Simulation summary

Si diffusion along the Σ7 (321)[-111] symmetric tilt grain boundary in bcc Mo
functional: r²SCAN
remark: this method missed its lab check
migration barrier of the pair of substitutional Si and a vacancy on Mo sites (along [-111]): 1.77 eV
migration barrier of the pair of substitutional Si and a vacancy on Mo sites (along [1-45]): 2.70 eV
migration barrier of the Si interstitial or interstitialcy (along [-111]): 0.34 eV
migration barrier of the Si interstitial or interstitialcy (along [1-45]): 3.14 eV